Computed values

RPBE//r2SCAN+rVV10 gives the reaction O-H* + Sn(iPr)(NMe2)3 → O-Sn(iPr)(NMe2)2* + HNMe2 (first ligand exchange) on α-cristobalite SiO2(101) surface with 4.9 single silanol groups/nm² (1.63 nm² cell) (remark: r2SCAN+rVV10 missed its lab check on barriers; no saddle was found; other bonds change too; the barrier from the intact adsorbed state is unknown) an effective barrier with desorption included (largest climb from any state to a later one along the reaction path) of 0.00 eV.